First-principles data

With transition-state theory on r²SCAN+rVV10, we obtain for the reaction Hf(NMe2)4 → C8H23HfN4* + H* (by C-H scission; Hf(NMe2)4 = tetrakis(dimethylamido)hafnium) on bare Ta(110) (1.23 nm² cell, gas at 10 Pa) (remark: this method missed its lab check on sticking probabilities) a log10 of the net rate per site in s⁻¹, ignoring competing reactions (150 °C) of 4.1, a log10 of the net rate per site in s⁻¹, ignoring competing reactions (250 °C) of 4.1, a log10 of the net rate per site in s⁻¹, ignoring competing reactions (350 °C) of 4.0 and a log10 of the net rate per site in s⁻¹, ignoring competing reactions (450 °C) of 4.0.

Calculations on the reaction Ru(EtCp)2 → C14H17Ru* + H* (by C-H scission, with the H going to the surface's O; Ru(EtCp)2 = bis(ethylcyclopentadienyl)ruthenium) on W(110) with a (2×1) overlayer of 0.5 ML O in threefold hollow sites (in-plane cell area 1.13 nm², pressure of the gas 10 Pa) with transition-state theory on optB88-vdW//r²SCAN+rVV10 (remark: r2SCAN+rVV10 missed its lab check on sticking probabilities; the product can fall back, so it assumes a further step that takes 1 s; with estimated vibrations) yield a log10 of the net rate per site in s⁻¹, ignoring competing reactions (150 °C) of -4.8, a log10 of the net rate per site in s⁻¹, ignoring competing reactions (250 °C) of -6.6, a log10 of the net rate per site in s⁻¹, ignoring competing reactions (350 °C) of -7.8 and a log10 of the net rate per site in s⁻¹, ignoring competing reactions (450 °C) of -8.6.

Calculations on the reaction [C7H7N]H* + Hf(NMe2)4 → [C7H7N]Hf(NMe2)3* + HNMe2 (Hf(NMe2)4 = tetrakis(dimethylamido)hafnium) at a full inhibitor layer of p-toluidine (bound by toluidine → C7H8N* + ½ H2; 1.9 per nm²) on clean Ru(0001) surface (in-plane cell area 1.57 nm², pressure of the gas 10 Pa) with transition-state theory on rev-vdW-DF2//r²SCAN+rVV10 (remark: not checked against measurements; with estimated vibrations) yield a log10 of the net rate per site in s⁻¹, ignoring competing reactions (150 °C) of -7.4, a log10 of the net rate per site in s⁻¹, ignoring competing reactions (250 °C) of -7.3 and a log10 of the net rate per site in s⁻¹, ignoring competing reactions (350 °C) of -7.2.

With transition-state theory on ωB97M-V//r²SCAN+rVV10, we obtain for the reaction Ru(dmpd)* + H2 → RuH(dmpd)* + H* (with that H on an atom that held the fragment) on hydroxylated monoclinic ZrO2(-111), with 4.5 bridging OH per nm², carrying the product of O-H* + Ru(dmpd)2 → O-Ru(dmpd)* + Hdmpd (1.33 nm² cell, gas at 10 Pa) (remark: not checked against measurements; includes a rearrangement of the surface; the precursor's own reaction is doubtful; the product can fall back, so it assumes a further step that takes 1 s) a log10 of the net rate per site in s⁻¹, ignoring competing reactions (150 °C) of -5.3, a log10 of the net rate per site in s⁻¹, ignoring competing reactions (250 °C) of -6.3, a log10 of the net rate per site in s⁻¹, ignoring competing reactions (350 °C) of -7.0 and a log10 of the net rate per site in s⁻¹, ignoring competing reactions (450 °C) of -7.5.

With transition-state theory on r²SCAN+rVV10, we obtain for the reaction O-[C3H9Si]* + MoO2Cl2 → O-MoO2Cl* + [C3H9Si]Cl at a full inhibitor layer of (dimethylamino)trimethylsilane (bound by SiMe3(NMe2) + H* → SiC3H9* + C2H7N; 3.1 per nm²) on hydroxylated monoclinic HfO2(-111) slab with a terminal OH density of 2.3 nm⁻² and a bridging OH density of 2.3 nm⁻² (in-plane cell area 1.31 nm², pressure of the gas 10 Pa) (remark: not checked against measurements; an unconfirmed saddle; with estimated vibrations) a log10 of the net rate per site in s⁻¹, ignoring competing reactions (250 °C) of -6.9, a log10 of the net rate per site in s⁻¹, ignoring competing reactions (400 °C) of -5.8 and a log10 of the net rate per site in s⁻¹, ignoring competing reactions (550 °C) of -5.0.

With transition-state theory on optB88-vdW//r²SCAN+rVV10, we obtain for the reaction Hf(NMe2)4 → Hf(NMe2)3* + NMe2* (Hf(NMe2)4 = tetrakis(dimethylamido)hafnium) at a full inhibitor layer of pyridine (bound by pyridine → C5H4N* + ½ H2; 4.2 per nm²), less one molecule per cell, on clean Pt(111) surface (in-plane cell area 1.67 nm², pressure of the gas 10 Pa) (remark: not checked against measurements; from a constrained structure, not a true saddle; the product can fall back, so it assumes a further step that takes 1 s; with estimated vibrations) a log10 of the net rate per site in s⁻¹, ignoring competing reactions (150 °C) of -29.9, a log10 of the net rate per site in s⁻¹, ignoring competing reactions (250 °C) of -27.7 and a log10 of the net rate per site in s⁻¹, ignoring competing reactions (350 °C) of -26.2.

Calculations on the reaction [C2H5O]* + Mo(cht)(CO)3 → [C2H5O]Mo(cht)(CO)2* + CO (Mo(cht)(CO)3 = tricarbonyl(cycloheptatriene)molybdenum) at a full inhibitor layer of ethanol (bound by EtOH → C2H5O* + ½ H2; 6.7 per nm²) on bare TiN(100) (1.78 nm² cell, gas at 10 Pa) with transition-state theory on r²SCAN+rVV10 (remark: not checked against measurements; from a constrained structure, not a true saddle; its electronic state is in doubt; the final products' energy is unknown; with estimated vibrations) yield a log10 of the net rate per site in s⁻¹, ignoring competing reactions (150 °C) of -52.9, a log10 of the net rate per site in s⁻¹, ignoring competing reactions (250 °C) of -43.4 and a log10 of the net rate per site in s⁻¹, ignoring competing reactions (350 °C) of -36.9.

With transition-state theory on optB88-vdW//r²SCAN+rVV10, we obtain for the reaction Si-H* + HfCp(NMe2)3 → Si-Hf(C5H5)(NMe2)2* + HNMe2 (HfCp(NMe2)3 = (cyclopentadienyl)tris(dimethylamido)hafnium) on Si(110), with one H on each top Si atom (1.25 nm² cell, gas at 10 Pa) (remark: r2SCAN+rVV10 missed its lab check on sticking probabilities; a higher saddle may lie on the way) a log10 of the net rate per site in s⁻¹, ignoring competing reactions (150 °C) of -2.4, a log10 of the net rate per site in s⁻¹, ignoring competing reactions (250 °C) of -2.5, a log10 of the net rate per site in s⁻¹, ignoring competing reactions (350 °C) of -2.5 and a log10 of the net rate per site in s⁻¹, ignoring competing reactions (450 °C) of -2.5.

With transition-state theory on rev-vdW-DF2//r²SCAN+rVV10, we obtain for the reaction [C3H2N2]H* + Ru(EtCp)2 → [C3H2N2]Ru(EtCp)* + EtCpH (Ru(EtCp)2 = bis(ethylcyclopentadienyl)ruthenium) at a full inhibitor layer of imidazole (bound by imidazole → C3H3N2* + ½ H2; 6.1 per nm²), less one molecule per cell, on clean Cu(111) surface (in-plane cell area 1.48 nm², pressure of the gas 10 Pa) (remark: not checked against measurements; a higher saddle may lie on the way; a spectator ligand has slipped on or left its metal; an unconfirmed saddle; the separated products may be too high; with estimated vibrations) a log10 of the net rate per site in s⁻¹, ignoring competing reactions (150 °C) of -36.7, a log10 of the net rate per site in s⁻¹, ignoring competing reactions (250 °C) of -29.8 and a log10 of the net rate per site in s⁻¹, ignoring competing reactions (350 °C) of -25.1.

Calculations on the reaction Ru(tmm)(CO)3 → Ru(tmm)(CO)2* + CO (Ru(tmm)(CO)3 = tricarbonyl(trimethylenemethane)ruthenium) at a full inhibitor layer of aniline (bound by aniline + OH* → C6H6N* + H2O; 2.7 per nm²) on OH-terminated a-MoO3 (4.1 OH/nm²) as a model for molybdenum native oxide (in-plane cell area 1.46 nm², pressure of the gas 10 Pa) with transition-state theory on optB88-vdW//r²SCAN+rVV10 (remark: not checked against measurements; a structure isn't fully relaxed; from a constrained structure, not a true saddle; one patch of a glass that a learned potential made; with estimated vibrations) yield a log10 of the net rate per site in s⁻¹, ignoring competing reactions (150 °C) of -9.1, a log10 of the net rate per site in s⁻¹, ignoring competing reactions (250 °C) of -7.3 and a log10 of the net rate per site in s⁻¹, ignoring competing reactions (350 °C) of -6.0.

With transition-state theory on optB88-vdW//r²SCAN+rVV10, we obtain for the reaction Hf(NMe2)4 → Hf(NMe2)3* + NMe2* (Hf(NMe2)4 = tetrakis(dimethylamido)hafnium) on clean Rh(111) surface (in-plane cell area 0.99 nm², pressure of the gas 10 Pa) (remark: r2SCAN+rVV10 missed its lab check on sticking probabilities; crowded by its periodic images; its electronic state is in doubt; r2SCAN+rVV10's magnetism here may be an artefact; the product can fall back, so it assumes a further step that takes 1 s; with estimated vibrations) a log10 of the net rate per site in s⁻¹, ignoring competing reactions (150 °C) of -7.7, a log10 of the net rate per site in s⁻¹, ignoring competing reactions (250 °C) of -6.3, a log10 of the net rate per site in s⁻¹, ignoring competing reactions (350 °C) of -5.4 and a log10 of the net rate per site in s⁻¹, ignoring competing reactions (450 °C) of -4.7.

Calculations on the reaction Ru(EtCp)(dmpd) → C14H19Ru* + H* (by C-H scission; Ru(EtCp)(dmpd) = (2,4-dimethylpentadienyl)(ethylcyclopentadienyl)ruthenium) on clean C54-TiSi2(001) (in-plane cell area 1.57 nm², pressure of the gas 10 Pa) with transition-state theory on optB88-vdW//r²SCAN+rVV10 (remark: r2SCAN+rVV10 missed its lab check on sticking probabilities; a higher saddle may lie on the way; its electronic state is in doubt; other bonds change too; the adsorbed molecule has a nearly broken bond; the slab has a lower form; with estimated vibrations) yield a log10 of the net rate per site in s⁻¹, ignoring competing reactions (150 °C) of 4.1, a log10 of the net rate per site in s⁻¹, ignoring competing reactions (250 °C) of 4.1, a log10 of the net rate per site in s⁻¹, ignoring competing reactions (350 °C) of 4.1 and a log10 of the net rate per site in s⁻¹, ignoring competing reactions (450 °C) of 4.1.

With transition-state theory on rev-vdW-DF2//r²SCAN+rVV10, we obtain for the reaction N-H* + Hf(MeCp)2Me(OMe) → N-Hf(MeCp)2Me* + MeOH (Hf(MeCp)2Me(OMe) = methoxo(methyl)bis(methylcyclopentadienyl)hafnium) on NH2-terminated α-cristobalite SiO2(101) (4.9 NH2/nm²) (in-plane cell area 1.63 nm², pressure of the gas 10 Pa) (remark: this method missed its lab check on sticking probabilities; the slab has a lower form; the surface is metastable, as it has a lower form) a log10 of the net rate per site in s⁻¹, ignoring competing reactions (150 °C) of -10.3, a log10 of the net rate per site in s⁻¹, ignoring competing reactions (250 °C) of -9.1, a log10 of the net rate per site in s⁻¹, ignoring competing reactions (350 °C) of -8.4 and a log10 of the net rate per site in s⁻¹, ignoring competing reactions (450 °C) of -7.8.

With transition-state theory on optB88-vdW//r²SCAN+rVV10, we obtain for the reaction [C6H5N]H* + Ru(EtCp)2 → [C6H5N]Ru(EtCp)* + EtCpH (Ru(EtCp)2 = bis(ethylcyclopentadienyl)ruthenium) at a full inhibitor layer of aniline (bound by aniline → C6H6N* + H*; 2.7 per nm²) on bare NiSi(010), in the setting Pnma, whose b is the shortest axis (1.13 nm² cell, gas at 10 Pa) (remark: not checked against measurements; from a constrained structure, not a true saddle; other bonds change too; the final products' energy is unknown; the slab has a lower form; with estimated vibrations) a log10 of the net rate per site in s⁻¹, ignoring competing reactions (150 °C) of -29.0, a log10 of the net rate per site in s⁻¹, ignoring competing reactions (250 °C) of -23.7 and a log10 of the net rate per site in s⁻¹, ignoring competing reactions (350 °C) of -20.1.

With transition-state theory on HSE06-D3(BJ)//r²SCAN+rVV10, we obtain for the reaction HfCl4 → HfCl3* + Cl* (opening one of the surface's Si-Si bonds) on OH/H-terminated Si0.5Ge0.5(100) (Si-OH and Ge-H on every dimer, alternating from side to side along the row) (in-plane cell area 1.22 nm², pressure of the gas 10 Pa) (remark: r2SCAN+rVV10 missed its lab check on sticking probabilities; a lower path may exist; one random arrangement of the alloy; the product can fall back, so it assumes a further step that takes 1 s; with estimated vibrations) a log10 of the net rate per site in s⁻¹, ignoring competing reactions (150 °C) of -29.7, a log10 of the net rate per site in s⁻¹, ignoring competing reactions (250 °C) of -25.1, a log10 of the net rate per site in s⁻¹, ignoring competing reactions (350 °C) of -23.2 and a log10 of the net rate per site in s⁻¹, ignoring competing reactions (450 °C) of -21.9.

Calculations on the reaction O-H* + Mo(cht)(CO)3 → O-Mo(CO)3(cht·H)* (Mo(cht)(CO)3 = tricarbonyl(cycloheptatriene)molybdenum) on OH-covered wurtzite CoO(0001) (5.7 bridging OH/nm²) as a model for the native oxide on Co (in-plane cell area 1.40 nm², pressure of the gas 10 Pa) with transition-state theory on optB88-vdW//r²SCAN+rVV10 (remark: r2SCAN+rVV10 missed its lab check on sticking probabilities; includes a rearrangement of the surface; the adsorbed molecule has a nearly broken bond; the product can fall back, so it assumes a further step that takes 1 s; this method nearly closes the oxide's gap; with estimated vibrations) yield a log10 of the net rate per site in s⁻¹, ignoring competing reactions (150 °C) of -9.4, a log10 of the net rate per site in s⁻¹, ignoring competing reactions (250 °C) of -8.4, a log10 of the net rate per site in s⁻¹, ignoring competing reactions (350 °C) of -9.3 and a log10 of the net rate per site in s⁻¹, ignoring competing reactions (450 °C) of -10.0.

Calculations on the reaction [C4H12NSi]* + Hf(NMe2)4 → NMe2* + [C4H12NSi]Hf(NMe2)3* (Hf(NMe2)4 = tetrakis(dimethylamido)hafnium) at a full inhibitor layer of (dimethylamino)trimethylsilane (bound by SiMe3(NMe2) → SiC4H12N* + CH3*; 1.1 per nm²) on bare W-terminated WC(0001) (in-plane cell area 0.88 nm², pressure of the gas 10 Pa) with transition-state theory on r²SCAN+rVV10 (remark: not checked against measurements; from a constrained structure, not a true saddle; the final products' energy is unknown; with estimated vibrations) yield a log10 of the net rate per site in s⁻¹, ignoring competing reactions (150 °C) of -34.4, a log10 of the net rate per site in s⁻¹, ignoring competing reactions (250 °C) of -29.2 and a log10 of the net rate per site in s⁻¹, ignoring competing reactions (350 °C) of -25.6.

Calculations on the reaction N-H* + Ru(PhEt)(Et-chd) → N-Ru(PhEt)(Et-chd·H)* (Ru(PhEt)(Et-chd) = (1-ethyl-1,4-cyclohexadiene)(ethylbenzene)ruthenium) on amorphous Si2N2O functionalized with NH2 at 1.7/nm², OH at 3.4/nm² and NH at 3.4/nm² (in-plane cell area 1.18 nm², pressure of the gas 10 Pa) with transition-state theory on rev-vdW-DF2//r²SCAN+rVV10 (remark: this method missed its lab check on sticking probabilities; a lower path may exist; its edge-sharing tetrahedra may be unusually reactive; one patch of a glass that a learned potential made; the product can fall back, so it assumes a further step that takes 1 s; the slab has a lower form; with estimated vibrations) yield a log10 of the net rate per site in s⁻¹, ignoring competing reactions (150 °C) of -23.2, a log10 of the net rate per site in s⁻¹, ignoring competing reactions (250 °C) of -21.8, a log10 of the net rate per site in s⁻¹, ignoring competing reactions (350 °C) of -20.9 and a log10 of the net rate per site in s⁻¹, ignoring competing reactions (450 °C) of -20.3.

With transition-state theory on r²SCAN+rVV10, we obtain for the reaction O-[C4H11Si]* + MoO2Cl2 → O-MoOCl2(O[C4H11Si])* at a full inhibitor layer of butylsilane (bound by SiH3(nBu) + H* → SiC4H11* + H2; 2.7 per nm²), less one molecule per cell, on a-Al2O3 slab with 7.2 surface OH per nm² (in-plane cell area 1.11 nm², pressure of the gas 10 Pa) (remark: not checked against measurements; an unconfirmed saddle; one patch of a glass that a learned potential made; the product can fall back, so it assumes a further step that takes 1 s; the slab has a lower form; the top may be a constrained point on the way into the layer; with estimated vibrations) a log10 of the net rate per site in s⁻¹, ignoring competing reactions (250 °C) of -3.9, a log10 of the net rate per site in s⁻¹, ignoring competing reactions (400 °C) of -6.2 and a log10 of the net rate per site in s⁻¹, ignoring competing reactions (550 °C) of -7.7.

With transition-state theory on ωB97M-V//r²SCAN+rVV10, we obtain for the reaction N-H* + SiCl4 → N-SiCl3* + HCl on amorphous Si3N4, surface groups: 4.3 NH2/nm² + 4.3 NH/nm² (in-plane cell area 1.16 nm², pressure of the gas 10 Pa) (remark: r2SCAN+rVV10 missed its lab check on sticking probabilities; a lower path may exist; an adduct forms first, over the path's highest saddle; includes a surface proton's move; its edge-sharing tetrahedra may be unusually reactive; one patch of a glass that a learned potential made; the adsorbed by-product has given its proton to another atom; the slab has a lower form) a log10 of the net rate per site in s⁻¹, ignoring competing reactions (150 °C) of 2.6, a log10 of the net rate per site in s⁻¹, ignoring competing reactions (250 °C) of 2.1, a log10 of the net rate per site in s⁻¹, ignoring competing reactions (350 °C) of 1.8 and a log10 of the net rate per site in s⁻¹, ignoring competing reactions (450 °C) of 1.5.

With transition-state theory on r²SCAN+rVV10, we obtain for the reaction MoCl5 → MoCl4* + Cl* at a full inhibitor layer of (dimethylamino)trimethylsilane (bound by SiMe3(NMe2) → SiC5H14N* + ½ H2; 1.9 per nm²), less one molecule per cell, on bare cubic TaN(100), distorted (1.54 nm² cell, gas at 10 Pa) (remark: not checked against measurements; its electronic state is in doubt; the ideal slab's distortion is peculiar to this cell; the product can fall back, so it assumes a further step that takes 1 s; with estimated vibrations) a log10 of the net rate per site in s⁻¹, ignoring competing reactions (250 °C) of 1.4, a log10 of the net rate per site in s⁻¹, ignoring competing reactions (400 °C) of 1.1 and a log10 of the net rate per site in s⁻¹, ignoring competing reactions (550 °C) of 0.9.

With transition-state theory on HSE06-D3(BJ)//r²SCAN+rVV10, we obtain for the reaction Si-H* + HfCp(NMe2)3 → Si-Hf(C5H5)(NMe2)2* + HNMe2 (HfCp(NMe2)3 = (cyclopentadienyl)tris(dimethylamido)hafnium) on 4H-SiC(0001), with one H on each top Si atom (0.98 nm² cell, gas at 10 Pa) (remark: r2SCAN+rVV10 missed its lab check on sticking probabilities; from a constrained structure, not a true saddle; on the hexagonally stacked one of this polytype's two terraces; with estimated vibrations) a log10 of the net rate per site in s⁻¹, ignoring competing reactions (150 °C) of -16.1, a log10 of the net rate per site in s⁻¹, ignoring competing reactions (250 °C) of -13.9, a log10 of the net rate per site in s⁻¹, ignoring competing reactions (350 °C) of -12.3 and a log10 of the net rate per site in s⁻¹, ignoring competing reactions (450 °C) of -11.2.

Calculations on the reaction HfCl4 → HfCl3* + Cl* at a full inhibitor layer of pyridine (bound by pyridine → pyridine*; 1.9 per nm²) on disordered RuO2 layer on Ru(0001), with 3.8 OH per nm² (a model of ruthenium's native oxide) (in-plane cell area 1.57 nm², pressure of the gas 10 Pa) with transition-state theory on rev-vdW-DF2//r²SCAN+rVV10 (remark: not checked against measurements; an upper limit; its electronic state is in doubt; one patch of a glass that a learned potential made; the reference layer relaxed to a lower form; with estimated vibrations) yield a log10 of the net rate per site in s⁻¹, ignoring competing reactions (150 °C) of 4.2, a log10 of the net rate per site in s⁻¹, ignoring competing reactions (250 °C) of 4.1 and a log10 of the net rate per site in s⁻¹, ignoring competing reactions (350 °C) of 4.0.

With transition-state theory on rev-vdW-DF2//r²SCAN+rVV10, we obtain for the reaction [O]* + MoF6 → F* + [O]MoF5* at a full inhibitor layer of acetic acid (bound by AcOH → C2H3O* + O* + ½ H2; 3.9 per nm²) on clean Mo(110) surface (in-plane cell area 1.54 nm², pressure of the gas 10 Pa) (remark: not checked against measurements; other bonds change too; the adsorbed precursor is ionized, so this holds only at about one per cell; the product can fall back, so it assumes a further step that takes 1 s; what leaves is a radical; with estimated vibrations) a log10 of the net rate per site in s⁻¹, ignoring competing reactions (250 °C) of 1.2, a log10 of the net rate per site in s⁻¹, ignoring competing reactions (400 °C) of -1.9 and a log10 of the net rate per site in s⁻¹, ignoring competing reactions (550 °C) of -3.7.